DFT results

MnTiPb2O6 [P4/mmm]; PBE+U; density of states within about 0.2 eV of the Fermi level: 0.160 states/eV per atom; spin polarisation near the Fermi level: 64.18 %; largest spin moment on one atom: 3.170 μB
CdZnSe2 [R3m], +2% biaxial strain in the (0001) plane; DFT (PBEsol); volume: 25.8 Å³ per atom
rock-salt InP [Fm-3m]; DFT (PBEsol); elastic constant C44: 28.91 GPa
AlBNSb [Pmm2]; PBE+D3(BJ); energy of formation: 0.08 eV per atom
MnMoP2 [P-3m1]; DFT (PBE); net moment: 0.40 μB per atom
PbGeSiO6 [P2], cell parameters taken from SnGeSiO6; r²SCAN0; theoretical smallest direct gap: 4.132 eV
potassium tetrafluoroscandate (KScF4) [I-4m2]; HSE03; theoretical smallest direct gap: 8.050 eV
Ti3Sn [Pm-3m], +1.5% uniaxial strain along [001], other dimensions held; SevenNet-l3i5 (machine-learned potential); lowest optical phonon at the zone centre (negative if imaginary): 90.23 cm⁻¹